Computed values

amorphous SiO2 surface with OH at an areal density of 4.1 nm⁻², Cl atom (in ClP; bonded to P) of the adsorbed product of the step O-H* + O-PCl2* → (O)2PCl* + HCl (earlier: PCl3 binds at O-H and loses Cl as HCl), coverage 0.69 per nm²
functional: HSE06 ΔSCF on r2SCAN+rVV10 geometries
remark: its lab check passed, but had no case like this; one small patch, and a learned potential made the glass; the surface is metastable, as it has a lower form; the product may have lower forms
core-level Cl 2p3/2 binding energy (from the vacuum level of the adsorbate-free surface, calibrated to one measured line): 205.38 eV

otherwise H-covered Si(001)-2×1, reaction CH3* + H* → CH4(g) (recombinative desorption) at facing atoms of two dimer rows (Si-CH3 and Si-H), 2.36 nm² cell
functional: transition-state theory on RPBE//r2SCAN+rVV10
remark: r2SCAN+rVV10 missed its lab check on barriers
log10 of the rate constant of crossing the barrier in s⁻¹ (400 °C): -8.2
log10 of the rate constant of crossing the barrier in s⁻¹ (600 °C): -3.4
log10 of the rate constant of crossing the barrier in s⁻¹ (800 °C): -0.4
log10 of the rate constant of crossing the barrier in s⁻¹ (1000 °C): 1.7

reaction Ni(Me-amd)2(g) + 4 (CH3)2NNH2(g) → Ni(s) + 2 C2H2(g) + 12 HCN(g) + 17 H2(g), Me-amd: N,N'-dimethylacetamidinate
functional: r2SCAN+rVV10//rev-vdW-DF2
remark: this method missed its lab check, putting depositions too far uphill
electronic reaction energy: 26.15 eV
reaction free energy with each gas at 1 bar (200 °C): 4.29 eV
reaction free energy with each gas at 1 bar (300 °C): 0.69 eV
reaction free energy with each gas at 1 bar (400 °C): -2.95 eV

rutile TiO2 in P42/mnm, tetragonal, Au-on-Ti substitution (Au_Ti), net spin 0 μB at charge +1 and 1 μB at charge 0
functional: r²SCAN
remark: one charge is never the lowest (negative U); depends on the cell's size; a lower state was found; from an extrapolated curve; such barriers missed their lab check, and real ones can be far lower
classical capture barrier from the configuration-coordinate curves (electron capture at charge +1): 0.02 eV

P-4m2 InAlP2 doped with 1.4×10²¹ cm⁻³ Si (12.5% of the Al sites), ordered alloy, periodic array of neutral dopants, at the undoped r2SCAN lattice, no spin-orbit coupling
functional: LAK on r2SCAN geometries
remark: not checked against measurements
Fermi level above the conduction band edge (undoped host with as many electrons in rigid bands): 0.358 eV
density of states at the Fermi level (undoped host with as many electrons in rigid bands): 7.4e+21 per eV per cm³

F-transfer step from adsorbed IrF3 to the Ir(100) surface, IrF3* → IrF2* + F*
functional: RPBE//rev-vdW-DF2
remark: this method puts whole depositions too far uphill
reaction energy (each species adsorbed separately): -0.62 eV

amorphous SiO2 with a monoclinic HfO2(001) overlayer, O atom (bonded to 1 O at 1.44 Å and 2 Hf at 2.05 to 2.65 Å; 3.1 Å from the defect's centre; 0.3 Å into the monoclinic HfO2 from the interface) at Y on Hf's site (charge +1; 1.0 Å into the monoclinic HfO2 from the interface) in a stack
functional: HSE
remark: one small model of the interface
intrinsic-atomic-orbital (IAO) charge of O (ground state): -0.39 e

the reaction SiH3CH3* → SiH2CH3* + H* on Si-terminated CoSi2(111) precovered with 1.8 PF3 per nm², 1.12 nm² cell
functional: r2SCAN+rVV10//rev-vdW-DF2
remark: the same calculation in rev-vdW-DF2 missed its lab check on clean surfaces' barriers; any barrier to entering the layer is left out
energy of the transition state relative to the gas-phase reactant: 0.01 eV

bulk MnCl2 crystal in R-3m, etch reaction MnCl2(s) + H2(g) → MnHCl(g) + HCl(g)
functional: r2SCAN+rVV10
overall reaction energy per atom removed: 4.04 eV

Mo(110)/a-Al2O3/Mo(110) stack with 6.2 extra O atoms per nm², O atom (bonded to 2 Al at 1.72 to 1.86 Å and 1 La at 2.29 Å; bonded to the added La; 3.5 Å into the amorphous Al2O3 from the electrode's outer plane) at La on Al's site (2.4 Å into the amorphous Al2O3 from the electrode's outer plane) in a stack
functional: LAK ΔSCF on r2SCAN geometries
remark: atoms' shifts narrowly missed their lab check; one small model of the interface; the stack has a lower, rebuilt form; the oxide's binding energies are probably too high
core-level O 1s binding energy (from the Fermi level, calibrated to one measured line): 530.71 eV

bare TiN(100), N atom (in C4H12NSi; bonded to H, C and Si, and to Ti of the surface) of the adsorbed product of the step SiH2(NHtBu)2 → SiH2(NHtBu)* + NHtBu*, coverage 0.86 per nm²
functional: r2SCAN ΔSCF on r2SCAN+rVV10 geometries
remark: not checked against measurements; the program warned about the relaxation's electronic state; the product may have lower forms; the hole is probably overscreened in this small cell
core-level N 1s binding-energy shift (relative to N bonded to H, C and Si in gaseous SiH2(NHtBu)2, after adding the adsorbate-free surface's work function): -1.03 eV
final-state (screening) part of the N 1s shift (relative to N bonded to H, C and Si in gaseous SiH2(NHtBu)2, after adding the adsorbate-free surface's work function): -2.19 eV

non-crystalline In-Zn oxide of metal composition In:Zn = 2:1, Zn atom (bonded to 4 O; 2.83 Å from the defect) at an O vacancy (charge +2; the missing O was bonded to 3 In; nearest metals In at 2.4 Å, In at 2.5 Å, Zn at 2.8 Å, In at 3.2 Å and In at 3.4 Å)
functional: r²SCAN
remark: not checked against measurements; a learned potential made the glass; without the cell's charged background, about 0.2 eV higher per unit of positive charge; with the core hole its sign may differ
initial-state Zn 1s binding-energy shift (relative to its element's mean in the defect-free film): 0.29 eV
initial-state Zn 1s binding-energy shift (relative to the same atom without the defect): 0.17 eV

amorphous 2:1:3 indium-gallium-zinc oxide, O atom (bonded to 3 In and 1 Zn at 1.91 to 2.22 Å), defect-free, quenched sample 4
functional: r²SCAN
remark: such values missed their lab check; a learned potential made the glass
quadrupole coupling C_Q of ¹⁷O: 1.89 MHz
field-gradient asymmetry η: 0.42

bixbyite In2O3, vacancy–N defect pair (V_In–N_O), charge 0, spin 1, on the In site with 6 O at a mean 2.19 Å, about C1 symmetry, nucleus: In with 5 O at 2.13 to 2.17 Å and 1 N at 2.50 Å, 2.5 Å from the atom with the most spin
functional: HSE
remark: the isotropic part lacks core polarization
isotropic ¹¹⁵In hyperfine coupling a: 71.9 MHz
axial ¹¹⁵In hyperfine coupling b (A∥ = a + 2b): 9.70 MHz

gas-phase ion-pair formation e⁻ + SeH(SMe) → SeH⁻ + SMe⁺ (rearranged) + e⁻
functional: PBE0-D3(BJ)//ωB97X-D3(BJ)
remark: not checked against measurements
thermochemical threshold energy at 0 K: 8.28 eV

reaction RhCp(CO)2* → Rh(CO)2* + (Cp)* on Rh(211) precovered with 7.9 O per nm², 1.78 nm² cell
functional: harmonic transition-state theory on optB88-vdW//rev-vdW-DF2
remark: the same calculation in rev-vdW-DF2 missed its lab check on clean surfaces' barriers; the layer rearranges into a higher form than its reference, and a lower one may exist; may be too fast, as any rise to the separated fragments isn't counted
log10 of the reaction probability per collision from the gas (300 °C, if the layer doesn't block it): 0.0

bilayer of SnSSe (Se-Sn-S from the bottom) on SnSe2 in AbC AcB stacking, sites lettered from the bottom, anions in capitals, strained to a common lattice
functional: LDA
remark: not checked against measurements
computed band gap: 0.6 eV

hydrogen-passivated Si0.5Ge0.5(100)-2×1 surface with a single H bonded to every dimer atom, etch step (*Si)SiH3 → *SiH + SiH2(g) (SiH2 leaving; once the site has reacted with 2 H2), at the Si that starts bonded to H at 1.48, H at 1.48, H at 1.49 and Si at 2.35 Å, whose 1.48 Å bond breaks, whose 2.35 Å bond breaks, 1.22 nm² cell
functional: r2SCAN+rVV10
remark: one random arrangement of the alloy; the saddle covers only part of the step
Si-H distance at the transition state (a bond that the reaction forms): 1.72 Å
Si-H distance at the transition state (a bond that the reaction breaks): 1.68 Å
Si-Si distance at the transition state (a bond that the reaction breaks): 2.40 Å

O vacancy near the interfaces of Hf0.5Zr0.5O2 over SiO2 on Si(001), 2.6 Å into the amorphous SiO2 from interface 4, the lower (001) face of Si against SiO2, at a site bonded to 2 Si, Fermi level at the VBM of Si, against O2 molecules
functional: HSE
remark: one site in one model; not converged with the cell's size; not checked against measurements
formation energy (charge +1): 6.55 eV

gas-phase proton-transfer reaction SiCl(CH3)3 + HBr → SiBrCl(CH3)2 + CH4
functional: ωB97X-D3(BJ)
activation entropy at 298 K and 1 bar (from separated reactants, singlet path): -145.3 J/(mol K)
zero-point contribution to the activation enthalpy (from separated reactants, singlet path): 8.1 kJ/mol

ordered Mg0.125Zn0.875Se in F-43m, cubic, Ni-on-Zn substitution (Ni_Zn), an ordered alloy, on the 24g site with 4 Se neighbours at a mean 2.46 Å
functional: HSE
remark: this method missed its lab check on levels
zero phonon line (hole capture at charge -1): 1.89 eV
relaxation energy (hole capture at charge -1): 0.21 eV
mean phonon energy (hole capture at charge -1): 26 meV
lower bound on the Huang Rhys factor (hole capture at charge -1): 8.0
classical barrier to nonradiative capture (hole capture at charge -1): 3.31 eV
emission peak if radiative (hole capture at charge -1): 1.68 eV

reaction ZrF* → Zr* + F* on Al-terminated D023-ZrAl3(110)
functional: harmonic transition-state theory on rev-vdW-DF2
remark: this method missed its lab check on barriers
log10 of the forward rate constant in s⁻¹ (200 °C): -2.9
log10 of the forward rate constant in s⁻¹ (300 °C): -0.3
log10 of the forward rate constant in s⁻¹ (400 °C): 1.6
log10 of the backward rate constant in s⁻¹ (300 °C, per site at unit coverages): 6.6

AlCu3 in Pmmn, orthorhombic, self-supporting film (orientation (001), thickness 0.45 nm), with the a axis shorter than b, 4 atomic layers, both faces Al/Cu-terminated and cut 0.77 Å above the next Cu layer
functional: r²SCAN
density of states at the Fermi level: 0.405 states/(eV atom)

ZnO, Ag-on-Zn substitution (Ag_Zn), in its lowest form at each charge
functional: HSE
remark: not checked against measurements
relaxation volume (charge +1, Fermi level at the valence band top): 8.2 Å³
relaxation volume (charge +1, Fermi level at the conduction band bottom): 10.7 Å³
slope of the formation energy with tensile biaxial strain in the (001) plane (charge +1, Fermi level at the valence band top): -130 meV/%
slope of the formation energy with tensile strain under uniaxial stress along [100] (charge +1, Fermi level at the valence band top, minimum over orientations): -70 meV/%
slope of the formation energy with tensile strain under uniaxial stress along [100] (charge +1, Fermi level at the valence band top, maximum over orientations): -20 meV/%

aqueous-phase Si–N bond breaking by NH3 in silicon nitride modeled by the Si(NH2)3-NH2 cluster, 3 further explicit waters, etchant at 1 mol/L, associative path
functional: ωB97M-V/SMD//B3LYP-D4
remark: this method missed its lab check; ωB97M-V's Si-N barriers are far below those from measured etch rates
gas-phase electronic part of the Gibbs energy barrier at 25 °C: 91.9 kJ/mol
continuum solvation part of the Gibbs energy barrier at 25 °C: -94.3 kJ/mol
zero-point part of the Gibbs energy barrier at 25 °C: 14.0 kJ/mol
thermal enthalpy part of the Gibbs energy barrier at 25 °C: -8.5 kJ/mol
entropic (-TΔS) part of the Gibbs energy barrier at 25 °C: 68.7 kJ/mol

non-crystalline In-Ga oxide of metal composition In:Ga = 1:2, O atom (bonded to 3 Ga; 2.99 Å from the defect) at an O vacancy with one H 4.3 Å away (charge +1; as H on metal; the missing O was bonded to 1 In and 2 Ga; the metals nearest to the vacant site are Ga at 1.9 Å, In at 2.0 Å, Ga at 2.3 Å, In at 2.9 Å and Ga at 3.5 Å)
functional: HSE06 on r2SCAN geometries
remark: such values missed their lab check; a learned potential made the glass
quadrupole coupling C_Q of ¹⁷O: 5.25 MHz

amorphous HfO2 film on amorphous Al2O3, Hf atom (bonded to 6 O at 2.05 to 2.26 Å; 2.6 Å from the defect's centre; 3.4 Å into the amorphous HfO2 from the interface) at an O vacancy (charge 0; 5.1 Å into the amorphous HfO2 from the interface) in a stack
functional: r2SCAN ΔSCF on HSE06 geometries
remark: atoms' shifts narrowly missed their lab check; one small model of the interface; the frozen core made Hf's shifts 21% too large in test molecules
core-level Hf 4f binding-energy shift (relative to the same atom without the defect): -0.68 eV

Si–N bond cleavage in the silicon oxynitride cluster model Si(OSiH3)(NH2)2-NHSiH3 by H2PO4⁻ in aqueous solution, 3 further explicit waters, etchant at 1 mol/L, associative path
functional: ωB97M-V/SMD//B3LYP-D4
remark: this method missed its lab check; ωB97M-V's Si-N barriers are far below those from measured etch rates
gas-phase electronic part of the Gibbs energy barrier at 25 °C: -52.6 kJ/mol
continuum solvation part of the Gibbs energy barrier at 25 °C: 18.2 kJ/mol
zero-point part of the Gibbs energy barrier at 25 °C: 11.8 kJ/mol
thermal enthalpy part of the Gibbs energy barrier at 25 °C: -0.8 kJ/mol
entropic (-TΔS) part of the Gibbs energy barrier at 25 °C: 56.3 kJ/mol

CH3OH on the (0001) surface of ruthenium precovered with 5.9 oxygen atoms per nm², 1.02 nm² cell
functional: optB88-vdW//rev-vdW-DF2
remark: the same calculation in rev-vdW-DF2 missed its lab check on clean surfaces
adsorption energy (negative if bound): -1.08 eV
change in adsorption energy from the clean surface (positive if weaker): -0.30 eV

Ta2N in P-3m1, trigonal, self-supporting film (orientation (0001), thickness 2.45 nm), 15 atomic layers, both faces Ta-terminated and cut 1.26 Å above the next N layer
functional: r²SCAN
remark: not checked against measurements
excess energy over the bulk crystal (0 K): 0.210 eV/atom
excess energy per nominal surface area (0 K): 3.09 J/m²

monoclinic-phase HfO2(010) between two Mo(110) electrodes, interstitial O (1.5 Å outside the electrode's outer plane; nearest its centre are O at 0.0 Å, Hf at 2.1 Å and Mo at 2.2 Å) in a stack
functional: PBEsol on r2SCAN geometries
remark: atoms' shifts narrowly missed their lab check; one small model of the interface
initial-state O 1s binding-energy shift caused by the defect (one atom 2.8 Å from the defect's centre): 0.00 eV
initial-state O 1s binding-energy shift caused by the defect (one atom 2.9 Å from the defect's centre): 0.00 eV
initial-state Mo 3d binding-energy shift caused by the defect (one atom 3.5 Å from the defect's centre): -0.05 eV
initial-state O 1s binding-energy shift caused by the defect (mean over 2 atoms 3.5 Å from the defect's centre): 0.02 eV
initial-state O 1s binding-energy shift caused by the defect (one atom 3.6 Å from the defect's centre): -0.05 eV
initial-state Mo 3d binding-energy shift caused by the defect (one atom 3.7 Å from the defect's centre): 0.05 eV

the aqueous cleavage of the Si-N bond of SiF3-NHSi(CH3)3 (a cluster model of SiCN) by OH⁻, 3 further explicit waters, etchant at 1 mol/L, associative path
functional: PBE0-D3(BJ)/SMD//B3LYP-D4
remark: this method missed its lab check
Gibbs energy of the fourth transition state relative to the separated reactants (Si-N breaks, 25 °C): -18.2 kJ/mol
Gibbs energy of the product complex relative to the separated reactants (25 °C): -77.7 kJ/mol